formula	space group	case	method	remark	E_form [eV]
YTe2	P4/nmm	neutral Te vacancy defect (5-fold site), Y-rich limit, 24-atom supercell	r2SCAN+rVV10	-	1.63
Au2Ag	I4/mmm	neutral Ag vacancy defect, Ag-rich limit, 27-atom supercell	GGA-PBEsol	doubtful	0.78
Zr5Si4	P63/mcm	neutral Zr vacancy (7-fold site), 36-atom cell, Si-rich	r2SCAN+D3(BJ)-ATM	-	2.50
In4Ga2P3As3	P-4m2	neutral In vacancy defect (site 2 of 2), 24-atom cell, chemical potentials of the pure elements	GGA-PBEsol	-	3.12
TaNb4CN4	I4mm	neutral Nb vacancy defect (site 1 of 4), 50-atom cell, chemical potentials of the pure elements	r²SCAN	-	0.98
stillwellite-type PbBPO5	-	neutral O self-interstitial, 24-atom cell, chemical potentials of the pure elements	r2SCAN+rVV10	-	1.51
Ti3VO8	Immm	neutral O self-interstitial, 36-atom cell, chemical potentials of the pure elements	r²SCAN	doubtful: it includes the strain energy of another functional's geometry	1.61
TaMoCo4Pt2	Amm2	neutral Mo-on-Ta antisite defect, 32-atom cell, chemical potentials of the pure elements	PET-OMat-S (machine-learned potential)	-	1.16
Mg2SiO4	I-42d	neutral O vacancy, 56-atom cell, from the pure elements	PBEsol+D3(BJ)	doubtful: it includes the strain energy of another functional's geometry	6.21
YSc3C2S2	P3m1	neutral Sc vacancy defect (site 3 of 3), 32-atom cell, chemical potentials of the pure elements	GGA-PBEsol	-	7.20
Y2Se3	C2/m	neutral Se vacancy defect (site 1 of 2), Y-rich limit, 30-atom supercell	PET-OMat-S (machine-learned potential)	-	0.63
MnFe14Zn	Cmmm	neutral Fe vacancy (site 1 of 6), 32-atom cell, from the pure elements	r2SCAN+rVV10	doubtful: it includes the strain energy of another functional's geometry	1.88